DFT results

| Crystal | Space group | Case | Method | Result | measured |
|---|---|---|---|---|---|
| Al6N5P | P31m | - | r²SCAN | lowest optical phonon at the zone centre (negative if imaginary) 211.2 cm⁻¹; mean lattice thermal conductivity at 300 K 81.27 W/(m K); lattice thermal conductivity across the c axis at 300 K 78.58 W/(m K); lattice thermal conductivity along the c axis at 300 K 86.65 W/(m K); mean lattice thermal conductivity at 300 K with a single isotope of each element 81.30 W/(m K) | - |
| cadmium orthosilicate | I-42m | - | PBEsol | lowest optical phonon at the zone centre (negative if imaginary) 89.20 cm⁻¹; mean electronic relative permittivity 3.439; long-wavelength refractive index (mean over directions) 1.854; birefringence (extraordinary less ordinary index) -0.042 | Cd2SiO4 (Fddd): size of the birefringence = 0.014 (at 589 nm) |
| cinnabar (mercury sulfide) | P3_221 | - | PBEsol | lowest optical phonon at the zone centre (negative if imaginary) 31.10 cm⁻¹ | - |
| HfMnAu4 | P4/mmm | at 8 GPa | r²SCAN | lowest optical phonon at the zone centre (negative if imaginary) 63.28 cm⁻¹ | - |